Simulation summary

UHg2 (space group P6/mmm); PBEsol+SOC; net magnetization 0.98 μB/atom
CrPd4Au3 (space group I4/mmm, no. 139), opposite spins on successive (110) layers; DFT (PBEsol); net magnetization 0.00 μB/atom
FeCo6Pd (space group Pmm2, no. 25); OFR2; net magnetization 1.62 μB/atom
Cs2LiVI6 (space group P-3m1, no. 164), +3% uniaxial strain parallel to [0001]; WC; net magnetization 0.20 μB/atom
FeRu7 (space group Fm-3m, no. 225); DFT (PBEsol); net magnetization 0.17 μB/atom
ZnV2O4 (space group R3m, no. 160), opposite spins on successive (11-20) layers; DFT (r2SCAN) (remark: doubtful: the cells may be in different spin or electronic states, so their differences needn't come from the stated change); net magnetization 0.12 μB/atom
CuF2 (space group Cmce); r2SCAN+D3(BJ) (remark: not the ground state); net magnetization 0.33 μB/atom
Rb3CrTe4 (space group I-43m, no. 217), biaxially strained by -1.5% in the (001) plane, cell otherwise fixed; DFT (PBEsol); net magnetization 0.12 μB/atom
CoAg2Cu2 (space group I4/mmm, no. 139), (001) in-plane biaxial strain of +2%; hybrid DFT (HSE06); net magnetization 0.36 μB/atom
Cs2FeBrF6 (space group I4/mmm, no. 139), +1.2% uniaxial strain parallel to [110]; DFT (PBEsol); net magnetization 0.50 μB/atom
Fe2Co2Al3Si (space group P4/mmm, no. 123), P4/mmm configuration, 8% heteroatomic pairs; DFT (r2SCAN) (remark: doubtful: the run may have ended in a false, metastable or unconverged electronic or spin state); net magnetization 0.04 μB/atom
Fe6CoPt2Ni (space group P4mm, no. 99), at p = 5 GPa; DFT (PBEsol); net magnetization 1.90 μB/atom